First-principles data

According to r²SCAN+rVV10, GaEt3 adsorbed on bare bixbyite In2O3(111) (associative (non-dissociative) adsorption at 0.56 nm⁻²) has a min. d(Ga–O), adsorbate Ga to surface O of 2.01 Å, a largest-magnitude change in Ga-C bond length on adsorption (signed) of 0.103 Å and a largest-magnitude change in C-H bond length on adsorption (signed) of 0.013 Å.
According to r²SCAN+rVV10, GaEt3 adsorbed on bare anatase TiO2(101) (associative (non-dissociative) adsorption at 0.86 nm⁻²) has a min. d(Ga–O), adsorbate Ga to surface O of 2.14 Å, a largest-magnitude change in Ga-C bond length on adsorption (signed) of 0.041 Å and a largest-magnitude change in C-H bond length on adsorption (signed) of 0.014 Å.